DFT results

According to r²SCAN+SOC, positive charge carriers (holes) in Th2AlH4 (I4/mcm, no. 140) (remark: The undoped crystal's own electrons and holes change the coefficient by 10 μV/K or more up to 10²¹ per cm³ at 300 K, up to 10²¹ at 600 K and up to 10²¹ at 900 K, and the second set's often at heavier doping and lower temperature too. Those values hang on the overlap, and on giving electrons and holes the same relaxation time. r2SCAN can close a real gap. HSE06 gives these bands no gap) has a S at carrier concentration 1e+18 cm⁻³ and T = 300 K of 4 μV K⁻¹, a S at carrier concentration 1e+19 cm⁻³ and T = 300 K of 4 μV K⁻¹, a S at carrier concentration 1e+20 cm⁻³ and T = 300 K of 3 μV K⁻¹ and a S at carrier concentration 1e+21 cm⁻³ and T = 300 K of 2 μV K⁻¹.
At the HSE06+SOC level, positive charge carriers (holes) in K6Si2O7 (P21/c, no. 14) (remark: The holes are so heavy that they may hop rather than move in bands, which the calculation assumes) shows a S at carrier concentration 1e+18 cm⁻³ and T = 300 K of 755 μV K⁻¹, a S at carrier concentration 1e+19 cm⁻³ and T = 300 K of 556 μV K⁻¹, a S at carrier concentration 1e+20 cm⁻³ and T = 300 K of 358 μV K⁻¹ and a S at carrier concentration 1e+21 cm⁻³ and T = 300 K of 158 μV K⁻¹.
According to r²SCAN+SOC, positive charge carriers (holes) in C6H3KN2O4 (Cc, no. 9) (remark: The holes are so heavy that they may hop rather than move in bands, which the calculation assumes) has a S at carrier concentration 1e+18 cm⁻³ and T = 300 K of 746 μV K⁻¹, a S at carrier concentration 1e+19 cm⁻³ and T = 300 K of 548 μV K⁻¹, a S at carrier concentration 1e+20 cm⁻³ and T = 300 K of 349 μV K⁻¹ and a S at carrier concentration 1e+21 cm⁻³ and T = 300 K of 151 μV K⁻¹.
At the r²SCAN+SOC level, positive charge carriers (holes) in CaNbVO6 (P-31c, no. 163) shows a S at carrier concentration 1e+18 cm⁻³ and T = 300 K of 746 μV K⁻¹, a S at carrier concentration 1e+19 cm⁻³ and T = 300 K of 548 μV K⁻¹, a S at carrier concentration 1e+20 cm⁻³ and T = 300 K of 350 μV K⁻¹ and a S at carrier concentration 1e+21 cm⁻³ and T = 300 K of 157 μV K⁻¹.
According to r²SCAN+SOC, electron carriers in LiCa2SiN3 (P21/c, no. 14) has a S at carrier concentration 1e+18 cm⁻³ and T = 300 K of -635 μV K⁻¹, a S at carrier concentration 1e+19 cm⁻³ and T = 300 K of -437 μV K⁻¹, a S at carrier concentration 1e+20 cm⁻³ and T = 300 K of -242 μV K⁻¹ and a S at carrier concentration 1e+21 cm⁻³ and T = 300 K of -62 μV K⁻¹.
At the r²SCAN+SOC level, positive charge carriers (holes) in LiY(CN2)2 (Pbcn, no. 60) shows a S at carrier concentration 1e+18 cm⁻³ and T = 300 K of 620 μV K⁻¹, a S at carrier concentration 1e+19 cm⁻³ and T = 300 K of 423 μV K⁻¹, a S at carrier concentration 1e+20 cm⁻³ and T = 300 K of 237 μV K⁻¹ and a S at carrier concentration 1e+21 cm⁻³ and T = 300 K of 98 μV K⁻¹.
At the r²SCAN+SOC level, holes in La3Ga2AlO9 (P-3m1) shows a S at carrier concentration 1e+18 cm⁻³ and T = 300 K of 759 μV K⁻¹, a S at carrier concentration 1e+19 cm⁻³ and T = 300 K of 561 μV K⁻¹, a S at carrier concentration 1e+20 cm⁻³ and T = 300 K of 364 μV K⁻¹ and a S at carrier concentration 1e+21 cm⁻³ and T = 300 K of 179 μV K⁻¹.
At the HSE06+SOC level, electron carriers in β-Sr2SiO4 (P21/c, no. 14) shows a S at carrier concentration 1e+18 cm⁻³ and T = 300 K of -384 μV K⁻¹, a S at carrier concentration 1e+19 cm⁻³ and T = 300 K of -195 μV K⁻¹ and a S at carrier concentration 1e+20 cm⁻³ and T = 300 K of -59 μV K⁻¹.
At the HSE06+SOC level, electrons in Sr2LaBiO6 (R-3) shows a S at carrier concentration 1e+18 cm⁻³ and T = 300 K of -532 μV K⁻¹, a S at carrier concentration 1e+19 cm⁻³ and T = 300 K of -336 μV K⁻¹, a S at carrier concentration 1e+20 cm⁻³ and T = 300 K of -154 μV K⁻¹ and a S at carrier concentration 1e+21 cm⁻³ and T = 300 K of -49 μV K⁻¹.
According to HSE06+SOC, electrons in HgCdTe2 (P-4m2) has a S at carrier concentration 1e+18 cm⁻³ and T = 300 K of -126 μV K⁻¹ and a S at carrier concentration 1e+19 cm⁻³ and T = 300 K of -42 μV K⁻¹.
According to HSE06+SOC, electron carriers in tetragonal perovskite SrHfO3 has a S at carrier concentration 1e+18 cm⁻³ and T = 300 K of -458 μV K⁻¹, a S at carrier concentration 1e+19 cm⁻³ and T = 300 K of -267 μV K⁻¹, a S at carrier concentration 1e+20 cm⁻³ and T = 300 K of -122 μV K⁻¹ and a S at carrier concentration 1e+21 cm⁻³ and T = 300 K of -41 μV K⁻¹.
According to HSE06+SOC, electron carriers in lucabindiite (KAs4O6Cl) has a S at carrier concentration 1e+18 cm⁻³ and T = 300 K of -570 μV K⁻¹, a S at carrier concentration 1e+19 cm⁻³ and T = 300 K of -374 μV K⁻¹, a S at carrier concentration 1e+20 cm⁻³ and T = 300 K of -189 μV K⁻¹ and a S at carrier concentration 1e+21 cm⁻³ and T = 300 K of -71 μV K⁻¹.
According to r²SCAN+SOC, positive charge carriers (holes) in cubic ZnO2 has a S at carrier concentration 1e+18 cm⁻³ and T = 300 K of 625 μV K⁻¹, a S at carrier concentration 1e+19 cm⁻³ and T = 300 K of 428 μV K⁻¹, a S at carrier concentration 1e+20 cm⁻³ and T = 300 K of 236 μV K⁻¹ and a S at carrier concentration 1e+21 cm⁻³ and T = 300 K of 84 μV K⁻¹.
At the HSE06+SOC level, electron carriers in BaCu2SiTe4 (I222, no. 23) shows a S at carrier concentration 1e+18 cm⁻³ and T = 300 K of -349 μV K⁻¹, a S at carrier concentration 1e+19 cm⁻³ and T = 300 K of -162 μV K⁻¹ and a S at carrier concentration 1e+20 cm⁻³ and T = 300 K of -44 μV K⁻¹.
According to r²SCAN+SOC, electrons in orthorhombic BaF2 (Pnma) has a S at carrier concentration 1e+18 cm⁻³ and T = 300 K of -462 μV K⁻¹, a S at carrier concentration 1e+19 cm⁻³ and T = 300 K of -267 μV K⁻¹, a S at carrier concentration 1e+20 cm⁻³ and T = 300 K of -101 μV K⁻¹ and a S at carrier concentration 1e+21 cm⁻³ and T = 300 K of -33 μV K⁻¹.
According to HSE06+SOC, electron carriers in rock-salt MgS has a S at carrier concentration 1e+18 cm⁻³ and T = 300 K of -452 μV K⁻¹, a S at carrier concentration 1e+19 cm⁻³ and T = 300 K of -258 μV K⁻¹, a S at carrier concentration 1e+20 cm⁻³ and T = 300 K of -95 μV K⁻¹ and a S at carrier concentration 1e+21 cm⁻³ and T = 300 K of -24 μV K⁻¹.